Calculated properties

We ran HSE06 on an O vacancy near the o-Hf₀.₅Zr₀.₅O₂(100)/a-Al₂O₃ interface (0.1 Å into the amorphous Al2O3 from interface 2, at a site bonded to 2 Al + 1 Hf + 1 Zr, Fermi level at the VBM of orthorhombic Hf0.5Zr0.5O2, against O2 molecules) (remark: one site in one model; a lower structure may be missing; not checked against measurements) and found that its formation energy (charge +2) is -2.66 eV.
When solid Cr(C6H6FN)(CO)3 (C6H6FN has SMILES Nc1ccc(F)cc1) (molecular crystal, space group Pnma, Z = 4) is calculated with rev-vdW-DF2, the density is 1.822 g/cm³, the shortest lattice constant is 8.197 Å, the middle lattice constant is 8.722 Å, the longest lattice constant is 12.600 Å and the lowest optical phonon wavenumber at Γ is 30 cm-1.
When the dissociation step *CH₂NC → *CH₂ + *CN on the (111) facet of NiSi terminated by both Ni and Si is calculated with harmonic transition-state theory on RPBE//rev-vdW-DF2 (remark: the surface itself rearranges), the log10 of the backward rate constant in s⁻¹ (300 °C, per site at unit coverages) is -1.3.
We ran optB88-vdW on rev-vdW-DF2 geometries on an ordered monolayer of the alcohol C18H38O (R-OH → RO* + ½ H2, R = octadecyl) on bare (110)-oriented NiAl surface (4.33 molecules/nm², 1 per cell) (remark: not checked against measurements; noisy by about 0.05 eV) and found that its work function of the uncoated surface is 4.89 eV.
We ran ωB97M-V without VV10//ωB97X-D3(BJ) on gaseous W(CO)5(PMe3) (name: pentacarbonyl(trimethylphosphine)tungsten) (remark: not checked against measurements) and found that its mean static electronic polarizability is 28.4 Å³.
When the Mg–H complex (Mg(C)–Hᵢ) in diamond (carbon) (charge 0, Cs symmetry, local vibrational mode: the highest of 2, mainly a stretch of C-H) is calculated with r2SCAN (remark: may depend on the cell's size and k-points; rough, as the stretch pulls hard on its neighbours), the harmonic wavenumber is 3685 cm-1, the harmonic wavenumber (D in place of the defect's H) is 2680 cm-1 and the harmonic wavenumber (¹³C in place of ¹²C at a C 1.04 Å from the defect's H) is 3678 cm-1.
We ran harmonic transition-state theory on optB88-vdW//rev-vdW-DF2 on the reaction NbCp2* + H* → Nb(Cp)* + CpH* on Si-terminated NbSi2(10-12) (remark: the same calculation in rev-vdW-DF2 missed its lab check on barriers; an adsorbate's ring lies on the surface, and has nearly left its metal; a lower path, on which other bonds change too, may exist; the barrier may be far too high, as the path may not begin at the reactant's lowest pose; the path's real top is probably higher; only an estimate, as no saddle converged) and found that its log10 of the forward rate constant in s⁻¹ (200 °C, per site at unit coverages) is -2.8, its log10 of the forward rate constant in s⁻¹ (300 °C, per site at unit coverages) is 0.0 and its log10 of the forward rate constant in s⁻¹ (400 °C, per site at unit coverages) is 2.0.
When the reaction AlH3(N(CH3)3)* → AlH2(N(CH3)3)* + H* on Al/Rh-terminated RhAl(110) precovered with 15.8 Al per nm² (1.01 nm² of surface per periodic cell) is calculated with r²SCAN+rVV10//rev-vdW-DF2 (remark: the same calculation in rev-vdW-DF2 missed its lab check on clean surfaces' barriers; the surface itself rearranges; an adsorbed state may be short-lived; the barrier may be too high, as the path starts above the reactants' lowest state), the activation barrier from the adsorbed reactant is 0.54 eV.
We ran TASK on r²SCAN geometries on MgZnO₂ (Pmc21) with 6.25% of the Mg sites occupied by W (1.3×10²¹ cm⁻³) (ordered alloy, neutral dopants (periodic supercell), pristine r2SCAN lattice, site symmetry C_s, spin-orbit coupling excluded) (remark: not checked against measurements; another form is close in energy, and other methods may prefer it) and found that its calculated mean energy of the minority-spin impurity band in the gap (above the valence band edge) is 3.16 eV, its calculated bottom of the minority-spin impurity band in the gap (above the valence band edge) is 2.92 eV, its calculated top of the minority-spin impurity band in the gap (above the valence band edge) is 3.23 eV, its filling of the minority-spin impurity band in the gap is 100 %, its share on W of the minority-spin impurity band in the gap is 27 % and its share on W's neighbors of the minority-spin impurity band in the gap is 15 %.
We ran HSE06 on interstitial H in amorphous In-Ga-Sn-Zn oxide (In:Ga:Sn:Zn = 2:1:1:2) (18 sampled sites that can trap electrons, Fermi level at the conduction band minimum) (remark: a learned potential made the glass; not checked against measurements) and found that its share of sites whose stable charge is +1 is 100 %.
We ran r²SCAN ΔSCF on r²SCAN+rVV10 geometries on a surface Ti atom (bonded to 5 O, and to Cl of the adsorbate; 1.0 Å below the adsorbate-free surface's top heavy atom) beside reacted SiMe3Cl (split into C3H9Si (on O) and Cl (on Ti)) on pristine rutile TiO₂(110) (surface concentration Γ = 0.87 nm⁻²) (remark: its lab check passed, but had no case like this; other products may be lower; less sure for a transition metal in a compound) and found that its initial-state part of the Ti 2p3/2 shift (relative to the substrate's own line) is 0.18 eV.
When a C atom (in C11H20O2; bonded to H and 2 C) of reacted 2,2,6,6-tetramethyl-3,5-heptanedione (enol) (inserted into a surface Si-N bond) on a-Si₃N₄ surface at coverages of 4.3 nm⁻² for NH₂ and 4.3 nm⁻² for NH (surface concentration Γ = 0.43 nm⁻²) is calculated with HSE06 ΔSCF on r²SCAN+rVV10 geometries (remark: its lab check passed, but had no case like this; one small patch, and a learned potential made the glass; the surface is metastable, as it has a lower form; other products may be lower), the core-level C 1s binding energy (from the vacuum level of the adsorbate-free surface, calibrated to one measured line) is 288.03 eV.
When the ligand transfer Cl* + H(Me2amd) → Me2amd* + HCl (Me2amd = N,N'-dimethylacetamidinate), which hands Me2amd to a top La atom (originally bonded to 8 Cl) on LaCl3(10-10) (1.96 nm² cell) is calculated with r²SCAN+rVV10, the length of the new N-La bond in the product is 2.43 Å.
We ran r2SCAN on a free-standing 0.95 nm diameter [110] nanowire of Al2Sc (Fd-3m) (21 atoms per repeat, as Al14Sc7) (remark: not checked against measurements; magnetic here, unlike the bulk, perhaps spuriously) and found that its excess energy over the bulk crystal (0 K) is 0.720 eV/atom and its excess energy per nominal surface area (0 K) is 1.52 J/m².
When O substituting for As at the Ga-core vacancy-type Frank partial dislocation in GaAs (gallium(III) arsenide) (F4̄3m) (1/3⟨111⟩ partial dislocation, line along ⟨110⟩, fault in the (111) plane, core configuration of lowest energy found, periodic images of the defect 16.0 Å apart along the line) is calculated with HSE06 on r²SCAN geometries (remark: not checked against measurements; includes the potential of a charged line, which depends on the cell), the transition level above the bulk valence band (+1/-1, at the core) is 0.69 eV.
We ran DD-RSH-CAM on Fe on the Sn site in ordered inverse spinel zinc orthostannate (P4₁22) (remark: this charge state isn't settled) and found that its distance from the Fe atom to its nearest neighbour, O (charge +4) is 1.98 Å, its displacement of the Fe atom from the lattice site (charge +4) is 0.19 Å, its distance from the Fe atom to its nearest neighbour, O (charge +2) is 1.90 Å, its displacement of the Fe atom from the lattice site (charge +2) is 0.37 Å, its distance from the Fe atom to its nearest neighbour, O (charge 0) is 1.95 Å and its displacement of the Fe atom from the lattice site (charge 0) is 0.12 Å.
When polar α-In₂Se₃-type monolayer Ga₂Se₃ covered with a monolayer of WSe₂ ((toward WSe₂) minus (away from WSe₂) polarization, 2×2 on √3×√3 rotated by 30°, polar layer strained to fit) is calculated with optB86b-vdW (remark: not checked against measurements; sensitive to the choice of valence shells), the change in energy is 1.08 meV/Å².
We ran DD-r²SCAN on the Se–Cl complex (Se(Si)–Clᵢ) in Si (silicon) (spin magnetic moments of 0 and 1 μB in charge states +1 and 0, respectively) (remark: it has rearranged away from the named sites; such barriers missed their lab check, and real ones can be far lower) and found that its Marcus capture barrier (electron capture at charge +1) is 0.15 eV.
When the reaction F(g) → F(surface) on reconstructed clean C54-TiSi₂(001) after adsorption of 30.6 F per nm² (simulation cell with a 1.57 nm² cross-section parallel to the surface) is calculated with rev-vdW-DF2//r²SCAN+rVV10 (remark: not checked against measurements; a rebuilt layer, which a real surface needn't reach), the mean reaction energy (from zero up to this coverage) is -5.17 eV.
When an Mn atom inserted into amorphous HfO₂ (Fermi level at the middle of the band gap) is calculated with r2SCAN (remark: not checked against measurements; a learned potential made the glass), the most stable charge state is 2 e.
When an O atom (bonded to 1 In and 2 Ga; 2.56 Å from the defect) at an O vacancy holding one H (charge -1; as H on metal; the missing O was bonded to 1 In and 2 Ga; nearest metals Ga at 1.7 Å, Ga at 1.9 Å, In at 2.2 Å, In at 3.2 Å and Ga at 3.5 Å) in a-InGaO (In:Ga = 1:2) is calculated with r2SCAN (remark: not checked against measurements; a learned potential made the glass; the structure isn't a minimum in HSE06; metals trap two of the electrons, and in HSE06 such forms are almost never as stable as charge +1; without the cell's charged background, about 0.2 eV higher per unit of positive charge; with the core hole its sign may differ), the initial-state O 1s binding-energy shift (relative to its element's mean in the defect-free film) is 0.06 eV and the initial-state O 1s binding-energy shift (relative to the same atom without the defect) is -0.06 eV.
When 2H-MoTe2 (P63/mmc) with Se on 2.08% of the Te sites (5.4×10²⁰ cm⁻³) (bulk layered crystal, periodic array of neutral dopants, at the undoped r2SCAN+rVV10 lattice, no spin-orbit coupling) is calculated with LAK on r²SCAN+rVV10 geometries (remark: not checked against measurements), the shift of the valence band edge on doping (aligned at the host's cores) is 0.007 eV, the spectral weight kept by the valence band edge is 100 %, the share of the valence band edge on Se is 0.6 %, the shift of the conduction band edge on doping (aligned at the host's cores) is 0.007 eV, the spectral weight kept by the conduction band edge is 99 % and the share of the conduction band edge on Se is 0.4 %.
We ran r2SCAN on the Co_Cu + B_i defect complex in Cu (copper) (Fm3̄m) (108-site supercell, pair separation 4.04 Å, 1 common host neighbor, B coordinated by 6 Cu) (remark: not checked against measurements; the lone B has another site of nearly the same energy; a lower filling of the d orbitals may be missing) and found that its binding energy (positive if they attract) is 0.003 eV.
When Fe on Zr's site in monoclinic ZrO2 (P21/c) (net spin 5 μB at charge +1 and 4 μB at charge 0) is calculated with HSE06 (remark: the spin is unsure; such values missed their lab check), the effective phonon energy (charge +1, along the +1/0 configuration coordinate) is 32 meV, the relaxation energy (charge 0, from the geometry of charge +1) is 1.30 eV, the Huang Rhys factor (charge 0, from the geometry of charge +1) is 33, the effective phonon energy (charge 0, along the +1/0 configuration coordinate) is 34 meV and the emission width at 0 K (electron capture at charge +1) is 0.56 eV.
We ran r²SCAN on r²SCAN+rVV10 geometries on a surface Si atom (bonded to O, Si and Ge, and to C of the adsorbate; 1.5 Å below the adsorbate-free surface's top heavy atom) beside reacted hexafluorobutadiene (inserted into a surface Ge-Si bond) on Si₀.₅Ge₀.₅(100) with OH and H coadsorbed at the Si and Ge sites, respectively, of every dimer, on alternate sides of the row (surface concentration Γ = 0.82 nm⁻²) (remark: one random arrangement of the alloy; other products may be lower) and found that its Bader charge of Si (ground state) is 1.48 e and its Bader charge of Si (with the core hole, counting its charge) is 0.66 e.
We ran r²SCAN+rVV10 on Al-doped tetragonal ZrO₂ (P42/nmc, 12.5% cation substitution, 3.12% of O sites vacant for charge compensation) with dopants sequentially filling adjacent cation planes perpendicular to the b axis of the polar phase (supercell of Zr₂₈Al₄O₆₂, σ_ij = 0 for all components) (remark: this method missed its lab check; the polar phase is strongly distorted) and found that its energy relative to the polar Pca21 phase is -31.6 meV per formula unit.
When the C–vacancy complex (C(N)–Vac(Al)) in AlN (aluminum nitride) (spin magnetic moments of 0 and 1 μB in charge states +2 and +1, respectively) is calculated with r2SCAN (remark: it has rearranged away from the named sites; the same atoms are lower as another defect; one charge is never the lowest (negative U); an unsure charge correction), the mass-weighted displacement ΔQ between the charge states (+2/+1) is 1.39 amu^½ Å and the largest displacement of an atom between the charge states (+2/+1) is 0.25 Å.
When Ni on the La site in hexagonal lanthana (P3̄m1) (charge -1, spin 1, about C3v symmetry, nucleus: Ni with 4 O at 2.00 to 2.03 Å, part of the defect and with the most spin) is calculated with HSE06 (remark: transition-metal guests' couplings missed their lab check; much of the isotropic part may be the PAW potential's error; the orbital term is left out, and may be large), the principal ⁶¹Ni hyperfine value (smallest in size) is 48.1 MHz, the principal ⁶¹Ni hyperfine value (middle in size) is 48.1 MHz, the principal ⁶¹Ni hyperfine value (largest in size) is 51.2 MHz and the core-polarization part of the isotropic ⁶¹Ni hyperfine coupling is 87.3 MHz.
We ran r²SCAN+rVV10 on polar orthorhombic (Pca21) Hf0.5Zr0.5O2 with Sr on 6.25% of the cation sites and W on 6.25% of the cation sites (stress-free, one quasi-random Hf14Zr14Sr2W2O64 cell, uniform polarization reversal with oxygen crossing the cation planes, through Pbcm) (remark: this method missed its lab check; real films switch at far lower fields) and found that its intrinsic coercive field from the path's steepest slope (forward) is 16.1 MV/cm and its intrinsic coercive field from the path's steepest slope (backward) is 15.3 MV/cm.
When the reactant complex of the gas-phase ligand exchange NiCl2 + Si(CH3)3(N(CH3)2) → Ni(N(CH3)2)Cl + SiCl(CH3)3 (triplet) is calculated with ωB97X-D3(BJ), the Si-Cl distance (bond that the reaction forms) is 3.84 Å and the Si-Cl Mayer bond order (bond that the reaction forms) is 0.00.
We ran ωB97M-V with measured sublimation enthalpies and rev-vdW-DF2's formation energy of the solid on the reaction 3/2 [Al(N(CH3)2)3]2(g) + 2 Ni(CO)4(g) → Ni2Al3(s) + 9 CH3NCH2(g) + 8 CO(g) + 9/2 H2(g) (remark: this method missed its lab check) and found that its reaction enthalpy at 298 K is 14.35 eV.
When the aqueous YF₂(H₂O)-OY(OH)₂(H₂O) + HF₂⁻ reaction (Y–O cleavage, Y₂O₃ cluster model) (3 additional explicit waters, etchant concentration 1 mol/L, via initial coordination of the entering group to the metal) is calculated with LC-ωPBE-D3(BJ)/SMD//B3LYP-D4 (remark: this method missed its lab check; includes the metal's uptake of water; the metal may hold too few waters; forms with a further bridge, which can be much lower, were left out), the Gibbs energy of the second transition state relative to the separated reactants (Y-F forms, 25 °C) is -91.8 kJ/mol.